Calculated properties

* MnFeF5 (P21/c): HSE06 net magnetic moment 0.00 μB/atom